Computed values

Calculations on TiCu₄In [F4̄3m, No. 216] with DFT (PBE) yield a volume of 14.3 Å³ per atom.

Calculations on NbH [I4̄m2, No. 119] with DFT (r2SCAN) yield a volume of 10.4 Å³ per atom.